BaSe2O [P-421m] was studied in MACE-MPA-0 (machine-learned potential), where its enthalpy of formation equals -1.06 eV atom⁻¹.